α-cristobalite SiO2(101) with 4.9 single silanols per nm², reaction O-Cu(acac)* + N2H4 → O-Cu(NHNH2)* + Hacac (co-reactant's ligand exchange; following O-H* + Cu(acac)2 → O-Cu(acac)* + Hacac; the grafted Cu is bonded to one O of the surface), 1.63 nm² cell by transition-state theory on HSE06-D3(BJ)//r2SCAN+rVV10 with a ωB97M-V cluster correction (remark: r2SCAN+rVV10 missed its lab check on barriers; the products lie above the transition state) => log10 of the rate of crossing the barrier in s⁻¹ (from the gas at 1 Torr, per free site, 300 °C) -4.0, log10 of the rate of crossing the barrier in s⁻¹ (from the gas at 1 Torr, per free site, 400 °C) -3.2, log10 of the rate constant of crossing the barrier in s⁻¹ (from the adsorbed state, 100 °C) -12.7, log10 of the rate constant of crossing the barrier in s⁻¹ (from the adsorbed state, 200 °C) -7.3, log10 of the rate constant of crossing the barrier in s⁻¹ (from the adsorbed state, 300 °C) -3.7, log10 of the rate constant of crossing the barrier in s⁻¹ (from the adsorbed state, 400 °C) -1.2